DFT results

## KHI2 in Pmmn
r2SCANh results
heat of formation: -0.85 eV atom⁻¹

## PF3 in R3m
r2SCAN+rVV10 results
heat of formation: -2.51 eV atom⁻¹

## GaClF2 in Imma, nonmagnetic calculation
r2SCAN+rVV10 results
heat of formation: -2.28 eV atom⁻¹

## Bi2Li4O in I4/mmm
vdW-DF3-opt2 results
heat of formation: -0.89 eV atom⁻¹

## AlRh4Sc3 in P4/mmm
DFT (PBEsol) results
heat of formation: -1.02 eV atom⁻¹

## Al2KGeAs in P2/m
r2SCAN+rVV10 results
heat of formation: -0.44 eV atom⁻¹

## V7Ti2Ga7O32 in P1
r2SCAN meta-GGA results
heat of formation: -2.42 eV atom⁻¹

## Nb3Bi2O6 in P-62m
r2SCAN meta-GGA results
heat of formation: -2.00 eV atom⁻¹

## AlBe4PSe4 in Cmc21
HSE06 hybrid DFT results
heat of formation: -0.87 eV atom⁻¹

## AgSi2BP4 in I-42m
r2SCAN meta-GGA results
heat of formation: -0.17 eV atom⁻¹

## AlNbHf2 in Cmcm
r2SCAN meta-GGA results
heat of formation: -0.24 eV atom⁻¹

## AlSrBaSbO6 in F-43m
r2SCAN meta-GGA results
heat of formation: -2.73 eV atom⁻¹

## Ti2LaLiTe6 in Cmc21
r2SCAN meta-GGA results
heat of formation: -1.03 eV atom⁻¹

## Sc5Si6 in Cmmm
r2SCAN meta-GGA results
heat of formation: -0.76 eV atom⁻¹

## Co6Zr2B in Fm-3m
r2SCAN meta-GGA results
heat of formation: -0.25 eV atom⁻¹

## WBeO4 in P-43m
r2SCAN+U results
heat of formation: -2.31 eV atom⁻¹